Formula, Space group, Theory, Remark, Mixing enthalpy with respect to I4/mmm NbPd3 and I4/mmm NbPt3 [meV atom⁻¹]
Nb2Pd3Pt3, "C222, #21", r2SCAN+rVV10, doubtful: it includes the strain energy of another functional's geometry, -17.57